Calculated properties

[r2SCAN, harmonic] Nb-Ni-Ir compound NbNi2Ir (Cmcm, No. 63): r2SCAN-calculated lowest optical vibrational frequency at Γ (minus sign for imaginary modes) = 104 cm⁻¹, highest optical phonon frequency at the Gamma point calculated with r2SCAN without LO/TO splitting = 251 cm⁻¹, DFT (r2SCAN) frequency of the lowest-lying period-doubling lattice mode (imaginary taken as negative) = 77 cm⁻¹, frequency of the most unstable phonon mode from r2SCAN (negative, or 0 if all modes are stable) = 0 cm⁻¹, r²SCAN maximum phonon frequency ω_max = 255 cm⁻¹, average phonon frequency (r2SCAN) = 181 cm⁻¹
[r2SCAN+rVV10] LuBeGe (P-6m2): computed electronic band gap = 0.00 eV
[r2SCAN+D4] As2Te4Zr5 (R-3m, No. 166): atomic volume = 24.6 Å³/atom
[r2SCAN meta-GGA] lutetium niobium vanadium carbide Lu7Nb8VC16 (P-1, No. 2): density ρ = 9.39 g/cm3, energy above the lowest-energy combination of other phases = 32 meV/atom, cohesion energy = 7.15 eV/atom, DOS(EF) = 0.22 per eV per atom
[r2SCAN meta-GGA] Tb-Ni-In compound TbNi2In (Pmma, No. 51): spin polarization of the current (negative for minority spin) = 0.00 %, lowest plasma frequency ωp along any direction = 3.53 eV, ħω_p (largest principal component) = 4.29 eV, ρλ = 14.5 10⁻¹⁶ Ω m², minimum ρλ over the transport axes = 12.2 10⁻¹⁶ Ω m², resistivity × electron MFP, worst axis = 19.4 10⁻¹⁶ Ω m²
[r2SCAN meta-GGA] α-Ti(10-11) slab (remark: on (10−11), with the saddle 0.87 eV below the gas): Ea(H2O(g) dissociative adsorption, r2SCAN) = 0.00 eV
[r2SCAN meta-GGA] strontium aluminum nitride Sr3Al3N5 (P-1, No. 2), (10-1)-oriented surface: VBM depth below vacuum = 2.52 eV
[r2SCAN+rVV10] ordered Mg0.5Zn0.5Te0.5Se0.5 (P3m1, No. 156): density ρ = 4.50 g/cm3, energy above the lowest-energy combination of other phases = 37 meV/atom, cohesion energy = 3.13 eV/atom
[r2SCAN meta-GGA] Ba4In2Te2Se5 (P4/mbm): bulk modulus B0 = 31 GPa
[r2SCAN meta-GGA] SrCaGe (Pnma): formation enthalpy = -0.73 eV/atom
[revTPSS] Pt-In compound PtIn (P63/mmc, No. 194): atomic volume = 19.9 Å³/atom
[a fit to the RPA's screening (on r2SCAN's bands)] tetragonal O4SrW: inverse screening length μ = 1.40 Å⁻¹
[r2SCAN meta-GGA] Fe5Pt6Ga (Immm), (121) surface: workfunction = 4.50 eV
[DFT (PBEsol)] ordered Hg0.25Cd0.75Te (P-4m2, No. 115): weighted surface energy of the Wulff shape = 0.23 J/m², largest {hkl} Wulff area fraction = 38 %, flatness of the equilibrium crystal shape = 1.46, elongation ratio of the Wulff shape = 1, sphericity of the equilibrium crystal shape = 0.88, energy of formation for a particle 5 nanometres in size = -0.256 eV/atom
[r2SCAN meta-GGA] Co-Ga compound Co7Ga3 (C2/m, No. 12): magnetic moment = 1.08 μ_B/atom
[HSE06 hybrid DFT] Mg2GaSbO6 (R3): computed smallest valence-to-conduction band separation at the same k-point = 5.25 eV
[r2SCAN meta-GGA] ordered ZnSe0.2S0.8(310) slab (I-4, No. 82): γ_surf = 0.70 J/m²
[HSE06 hybrid DFT] Dy2TeS2 (Immm) (remark: without spin-orbit coupling): p-type Fermi surface complexity factor calculated with the HSE06 hybrid functional = 1.6, smallest eigenvalue of the HSE06 hole effective mass tensor = 0.24 m₀, HSE06 hole effective mass along the heaviest direction = 1.74 m₀, smallest HSE06-calculated vertical energy distance from the hole band to the next band near the VB edge = 0.18 eV, assured hole complexity factor calculated with the HSE06 hybrid functional = 1.6, assured DOS mass md* for holes from HSE06 = 0.57 m₀
[r2SCAN+rVV10] La2O7Si2 (C2/m, No. 12): elongation ratio of the Wulff shape = 1.01, flatness of the equilibrium crystal shape = 1.19, largest {hkl} Wulff area fraction = 20 %, weighted surface energy of the Wulff shape = 1.096 J/m², energy of formation for a particle 5 nanometres in size = -3.338 eV/atom, sphericity of the equilibrium crystal shape = 0.93
[r2SCAN meta-GGA] C5FTi6 (C2/m, No. 12): magnetic moment = 0.00 μ_B/atom
[r2SCAN meta-GGA] praseodymium magnesium germanide PrMgGe (I4/mmm, No. 139): formation enthalpy = -0.72 eV/atom
[r2SCAN meta-GGA] La2MgMnO6 (R-3): density ρ = 6.47 g/cm3, energy above the lowest-energy combination of other phases = -75 meV/atom, cohesion energy = 6.17 eV/atom
[r2SCAN+rVV10] Ba2Ag2HfSe5 (C2/m): atomic volume = 26.4 Å³/atom
[HSE06 hybrid DFT] Cs2CaF4 (I4/mmm): computed smallest valence-to-conduction band separation at the same k-point = 8.47 eV, computed Eg^SOC = 8.28 eV